orthorhombic Sn2Mo2CGe3 [Pmm2] / DFT (r2SCAN) (remark: doubtful: it relaxed to a cell whose proportions differ from the given one's by over 8%) / energy of formation: 0.7 eV per atom
tetragonal MgAlNS [P4/mmm] / DFT-PBEsol (remark: doubtful: the gap is so narrow that the bands may be inverted) / hole mass (harmonic mean over directions): 0.174 m_e